Cu1 O3 Si1 in Pmma, orthorhombic, substitutional titanium on the silicon site, 12.5% Ti substitution | rVV10 (remark: not the ground state) | net μ_spin per cell: 8 Bohr magnetons | largest local magnetic moment (spin contribution): 0.663 Bohr magnetons
MgLa2Ge2 in P4/mbm, neutral Mg vacancy, 30-atom cell | hybrid DFT (HSE06) | density of states N(E) averaged over approximately EF ± 0.4 eV: 0.353 states/eV per atom
Hg1 In1 Pd10 Se2 in I4/mmm, tetragonal | MS-B86bl (remark: doubtful: it includes the strain energy of another functional's geometry) | energy of mixing ΔE_mix (reference states: Pd5InSe and Pd5HgSe, both in space group P4/mmm): -2.609 meV per atom
Ga2 La2 Ni3 in P2_1/m, monoclinic, neutral nickel monovacancy (6-fold site), supercell of 28 atoms | HISS | density of states N(E) averaged over approximately EF ± 0.4 eV: 0.429 states/eV per atom
Mg2WRh3 in P4/mmm, neutral W-on-Mg antisite, 24-atom cell, from the pure elements | hybrid DFT (HSE06) (remark: doubtful: it includes the strain energy of another functional's geometry) | formation enthalpy: 0.6 eV
K2 Sb1 Te4 Y1 in P2/m, monoclinic, neutral yttrium monovacancy, 32-atom supercell, elemental reference states | TM (remark: doubtful: it includes the strain energy of another functional's geometry) | formation enthalpy: 6.9 eV
permingeatite (Cu3SbSe4), substitutional sodium on the antimony site, substitution level 1/4 | hybrid DFT (HSE06) (remark: doubtful: this method may have relaxed the cell to another structure than the given one) | density of states N(E) averaged over approximately EF ± 0.4 eV: 0.145 states/eV per atom
Ag4 Au4 Pd1(001) surface in I4/mmm, tetragonal, film thickness 8.0 Å | EAM (force field) | γ_surf: 1.1 J/m2
SrAgAl2Si in Imm2, (100) surface, 8.4 Å film | HISS+SOC | calculated band gap: 0.0 eV
Fr2 Li1 Na1 Te2 in P-4m2, tetragonal | hybrid DFT (HSE06) | energy of mixing ΔE_mix (reference states: FrNaTe and FrLiTe, both in space group P4/nmm): 17.80 meV per atom
Au2 Cu1 in I4/mmm, tetragonal | hybrid DFT (HSE06) | density of states N(E) averaged over approximately EF ± 0.2 eV: 0.253 states/eV per atom | Fermi velocity averaged over the Fermi surface: 12.55 10⁵ m/s
Ba2 Rh2 Zn1(11-20) surface in R-3m, rhombohedral, film thickness 6.7 Å | DFT (PBEsol) | γ_surf: 0.7 J/m2
Al2 Ga1 N3(100) surface in I-4m2, tetragonal, film thickness 7.8 Å | DFT (r2SCAN) | γ_surf: 2.4 J/m2
O16 Ti3 W5 in P1, triclinic | hybrid DFT (HSE06) | calculated band gap: 0.5 eV
Cd1 Pb2 Se2 Te1 in P-3m1, trigonal | WC | reciprocal of the direction-averaged inverse hole effective mass: 0.642 m0
Mo1 S3 Se1 W1 in Pmn2_1, orthorhombic, two-dimensional structure, 3L | HSE06+D3 | calculated minimum direct band gap: 1.534 eV
Ba2 Ge1 O4 in P2_1/m, monoclinic, neutral germanium monovacancy, supercell of 28 atoms | DFT (PBEsol) | calculated widest DOS gap near the Fermi level EF: 2.718 eV | calculated E_gap (HOMO-LUMO): 2.718 eV
Fe5 Ge1 Ru1 Si2 Ti3 in Cm, monoclinic | PET-OMat-S+D3(BJ) (machine-learned potential) | G_VRH: 147.1 GPa | Young's modulus E in the Hill approximation: 366.7 GPa | maximum phonon frequency at Γ (simulation cell): 406.2 cm^-1 | energy of mixing ΔE_mix (reference states: Ti3Fe5RuSi3 and Ti3Fe5RuGe3, both in space group Imm2): -0.178 meV per atom | Poisson's ratio νH in the Hill approximation: 0.247 | longitudinal wave speed cL in a polycrystal: 7.513 km/s
Ge1 Nb1 Si3 W1 in P4mm, tetragonal, neutral nitrogen in an interstitial position, supercell of 24 atoms | hybrid DFT (HSE06) | density of states N(E) averaged over approximately EF ± 0.4 eV: 0.257 states/eV per atom
Al5 As7 Ga2 in R3m, rhombohedral, neutral aluminum-on-gallium antisite (site 1 of 2), supercell of 42 atoms | vdW-DF3-opt1 | calculated widest DOS gap near the Fermi level EF: 1.152 eV | calculated E_gap (HOMO-LUMO): 1.152 eV
Si3C in Cmcm, (001) surface, 8.3 Å film | MACE-MPA-0 (machine-learned potential) | γ_surf: 1.3 J/m2
O3 Sn2 Zn1 in Pmn2_1, orthorhombic, neutral oxygen monovacancy (next to 1 Sn and 2 Zn), 24-atom supercell, elemental reference states | rVV10 | formation enthalpy: 3.8 eV
Fe4Pt2Pd2Ni, (100) film, about 11 Å thick (on the ordered crystal's own axes) | hybrid DFT (HSE06) | calculated band gap: 0.0 eV
Be1 Te3 Zn2(11-20) surface in P3m1, trigonal, film thickness 8.4 Å | TASK | electron affinity: 2.4 eV
Ag1 Au2 in I4_1/amd, tetragonal, neutral silver-on-gold antisite (next to 4 Ag and 8 Au), supercell size: 24 atoms, chemical potential limit: Au-rich | DFT (r2SCAN) | formation enthalpy: 0.1 eV
Hf1 Mo1 N2(010) surface in Pnma, orthorhombic, film thickness 6.0 Å | DFT (r2SCAN) | work function: 3.9 eV
double perovskite Cs2NaSbCl6 in Fm-3m, neutral O interstitial, 30-atom cell, from the pure elements | DFT (r2SCAN) | formation enthalpy: 1.0 eV
RbScTe2 in R-3m, (11-20) surface, 4.3 Å film | HISS | calculated band gap: 3.0 eV
Al1 Cu1 Se1 Te1 in Cc, monoclinic | HISS | calculated band gap: 2.7 eV
Al1 C2 Nb2 W1 in P6_3mc, hexagonal, neutral carbon monovacancy (next to 6 Nb), 48-atom supercell, elemental reference states | PET-OMat-S (machine-learned potential) | formation enthalpy: 1.1 eV
Al1 Sc2 Si2 in P4/mbm, tetragonal, substitutional germanium on the aluminum site, substitution level 1/6 | DFT (r2SCAN) | density of states N(E) averaged over approximately EF ± 0.4 eV: 0.397 states/eV per atom
In1 Sb2 Se1 in P-1, triclinic | DFT-LDA (remark: doubtful: it includes the strain energy of another functional's geometry) | formation energy from the elements: -0.1 eV per atom